Calculated properties

We ran r2SCAN on TiTaWRh in #216 and found that its ratio of absorption cross-section to particle volume for a small sphere suspended in water at wavelengths of 400 to 700 nm is 7.9 μm²/μm³ and its ratio of absorption cross-section to particle volume for a small sphere suspended in water at wavelengths of 700 to 1350 nm is 3.0 μm²/μm³.